The (110) surface of MnFeAl2 (Cmcm) (12.2 Å film) was studied in PBEsol, where its magnetic moment per atom equals 0.81 μ_B/atom.